Calculated properties

Calculations on an ordered monolayer of the phosphonic acid C11H23O3P (R-PO(OH)2 → RPO3H* + H*, R = undec-10-enyl, H* on a surface anion) on bare Cu2O(111) (4.84 molecules per nm², 3 per cell) with rev-vdW-DF2 (remark: not checked against measurements; a non-stoichiometric surface may be more stable; not every molecule is bonded to the surface; protons moved, so the layer isn't quite the equation's product; includes a rearrangement of the surface) yield a monolayer formation energy per molecule from the uncoated substrate and the vapor (negative values favorable) of -2.72 eV and a monolayer formation energy per unit area from the uncoated surface and the gas (negative if favourable) of -13.2 eV/nm².